First-principles data

formula & space group & case & experiment & functional & remark & result \\
\hline
ZrScBC2 & Cmcm & - & - & LAK & doubtful: it includes the strain energy of another functional's geometry & formation enthalpy -0.69 eV atom⁻¹ \\
tantalum niobium carbide (Ta$_3$NbC$_4$) & C2/m & - & - & r2SCAN & - & cell volume per atom 11.2 Å^3/atom \\
Cd₃SSeTe & No. 8 & (010) surface plane, t_film = 8.7 Å & - & Stillinger-Weber (force field) & - & E$_{surf}$ 0.72 J m-2 \\
Ag-Cu-Ni-In compound Ag$_2$CuNiIn$_8$ & P422 & - & - & LDA & doubtful: it includes the strain energy of another functional's geometry & formation enthalpy -0.05 eV atom⁻¹ \\
Ti$_2$CN & P4/mmm & V$_\text{Ti}^{×}$ defect (next to 4 C and 2 N), calculated in a cell of 32 atoms & - & PBEsol & - & near-Fermi-level density of states (DOS, window half-width ≈ 0.4 eV) 0.285 states/eV per atom \\
tetragonal ZrO$_2$ & - & (101) face, 14.7-Å-thick slab & ZrO2 (tetragonal, P42/nmc): mean surface energy 0.9 J/m² (powder, nanostructure, surface enthalpy, nanocrystalline, area from XRD crystallite size, oxide melt solution calorimetry) & rigid-ion Morse (force field) & doubtful: this method may have relaxed the cell to another structure than the given one & E$_{surf}$ 1.58 J m-2 \\
Na2HgO2 & I4/mmm & (110) surface, 7.4 Å film & - & vdW-DF-cx & - & IP 4.51 eV \\
Se & P3121 & Sb substituting for Se, 5.56% Sb & - & PBE+D3(BJ) & - & lattice parameter a 4.049 Å; c-axis lattice parameter 5.156 Å; average distance from the impurity site to the 2 nearest atoms 2.661 Å; volume change per atom -0.492 % \\